{"formula": "BaPd2Sb2", "sg": "C2/m", "case": "under an applied pressure of 3 GPa", "xc": "HSE", "near-Fermi-level density of states (DOS, window half-width ≈ 0.2 eV) [states/eV per atom]": 0.343}
{"formula": "MgSc2Rh", "sg": "P4/mmm", "xc": "RPA@PBEsol", "remark": "doubtful: it includes the strain energy of another functional's geometry", "enthalpy of formation [eV per atom]": -0.53}
{"formula": "AuAg2Sn2", "sg": "Pmma", "xc": "TM", "near-Fermi-level density of states (DOS, window half-width ≈ 0.2 eV) [states/eV per atom]": 0.331}
{"formula": "CaMn2O5", "sg": "Pmmn", "xc": "PBEsol+SOC", "maximum local spin moment [Bohr magnetons]": 2.514, "maximum absolute local orbital moment [Bohr magnetons]": 0.025}
{"formula": "In4P2AsSb", "sg": "Pmm2", "xc": "GGA-PBEsol", "θ_D^el [K]": 244.9}
{"formula": "C5H4F2OS2", "sg": "C2/c", "xc": "r2SCAN+D3(BJ)-ATM", "calculated E_gap [eV]": 3.59}
{"formula": "CuBC4N4", "sg": "P-43m", "xc": "HSE", "calculated E_gap [eV]": 4.82}
{"formula": "Ta4ZnTlC2", "sg": "P-6m2", "xc": "PET-OMAD-S (machine-learned potential)", "volume per atom [A^3/atom]": 14.7}